Calculated properties

## InMe3 adsorbed on α-cristobalite SiO2(101) with 4.9 NH2 per nm², adsorbed without dissociation, 0.61/nm²
r2SCAN+rVV10 results
remark: the surface is metastable, as it has a lower form
shortest bond from adsorbate In to surface N: 2.37 Å
largest change in In-C bond length on adsorption: 0.026 Å